Computed values

PBEsol predicts that 2H-AuAlO2 has an elastic constant C33 of 508.2 GPa, an elastic constant C44 of 34.84 GPa, a Poisson's ratio (Hill average) of 0.326, a longitudinal speed of sound in a polycrystal of 5.529 km/s, a transverse speed of sound in a polycrystal of 2.811 km/s and an elastic Debye temperature of 420.8 K. r2SCAN predicts that ZnInGaTe2Se2 (C2, monoclinic) (remark: doubtful) has a mean electron mass of 0.15 electron masses. r2SCAN gives Ca4N2ClI (R-3m, rhombohedral) (+2.4% (11-20) biaxial strain) (remark: without LO-TO splitting) a top optical phonon of 482 cm⁻¹. PBEsol predicts that MgGeAs2O8 (C2/m, monoclinic) (remark: without LO-TO splitting) has a top optical phonon of 934 cm⁻¹.